Calculated properties

r2SCAN+rVV10 predicts that HfNiSe2 (#156) has a magnetization M of 0.00 μB per atom.
r²SCAN predicts that orthorhombic osmium diboride has a magnetization M of 0.00 μB per atom.
r2SCAN+rVV10 predicts that tantalum triselenide (TaSe3) (#11) has a magnetization M of 0.00 μB per atom.
r2SCAN+rVV10 gives In3Se3Br (#156) a magnetization M of 0.00 μB per atom.
r²SCAN gives UGd2O6 (#71) a magnetization M of 0.00 μB per atom.
r²SCAN predicts that NaPtSb (F-43m) has a magnetization M of 0.00 μB per atom.
HSE06 predicts that PbZnB2O6 (#148) has a magnetization M of 0.00 μB per atom.
r2SCAN+rVV10 gives PbPdSiP4O14 (#11) a magnetization M of 0.00 μB per atom.
r²SCAN gives MoLi3O4 (#2) a magnetization M of 0.00 μB per atom.
r²SCAN gives Ru3UB (#221) a magnetization M of 0.18 μB per atom.
r²SCAN predicts that La3MgON3 (R3m) has a magnetization M of 0.00 μB per atom.
HSE06+D3 predicts that Bi2LaTe3I3 (#157) has a magnetization M of 0.00 μB per atom.
r²SCAN gives MoTaBC (#63) a magnetization M of 0.00 μB per atom.
rev-vdW-DF2 gives lead bromide iodide (PbIBr) (#156) a magnetization M of 0.00 μB per atom.
r2SCAN+rVV10 gives TaHg2OF4 (#2) a magnetization M of 0.00 μB per atom.
r²SCAN predicts that RhAlO3 (#194) has a magnetization M of 0.00 μB per atom.